DFT results

Task: estimate the DFT-r2SCAN result for Gd2ZrO5 (gadolinium zirconium oxide) (Cmcm).
Answer: net spin moment 0.00 μ_B/atom

Task: estimate the DFT-r2SCAN result for a (001)-oriented surface of WFe4SiB2 (I4/mcm).
Answer: surface formation energy 2.27 J m⁻²

Task: estimate the DFT-r2SCAN result for Ni2AlZr2N5 (nickel aluminum zirconium nitride) (C2/m).
Answer: theoretical E_g^dir 0.65 eV

Task: estimate the DFT-r2SCAN result for Mg7Zn2Fe21O39N (P1).
Answer: theoretical band gap E_g 0.47 eV